We ran DFT (r2SCAN) on rhombohedral Ni3Mo2N4 (R-3m, No. 166) and found that its net magnetic moment μ is 0.00 Bohr magnetons per atom. We ran r2SCAN+U on trigonal VAs2O6 (P-31m, No. 162) and found that its formation energy from the elements is -1.66 eV per atom. We ran DFT (r2SCAN) on orthorhombic MgFeAg2 (Pmma, No. 51) (remark: the magnetic order is undecided) and found that its net magnetic moment μ is 0.00 Bohr magnetons per atom. When monoclinic Mn3Fe9O16 (P2, No. 3) is calculated with the RPA on the spins' coupling (on r2SCAN+U's orbitals), the E_AFM − EFM (RPA) is -241 meV per magnetic atom. We ran r2SCAN+rVV10 on cubic SbTe3 (Im-3m, No. 229) and found that its net magnetic moment μ is 0.00 Bohr magnetons per atom. When tetragonal K2Na7Sb3 (I4/mmm, No. 139) is calculated with HSEsol, the formation energy from the elements is -0.51 eV per atom. When monoclinic Co4Fe8V3O18(PO4)3 (C2, No. 5) is calculated with r2SCAN+U, the maximal altermagnetic spin-splitting energy is 0.41 eV, the average altermagnetic spin splitting is 0.159 eV and the stabilization energy of the best altermagnetic state over the best non-altermagnetic state is 8.3 meV per magnetic atom. When Ti15MnC15H (R-3m) is calculated with DFT (r2SCAN), the incompressibility is 248 GPa.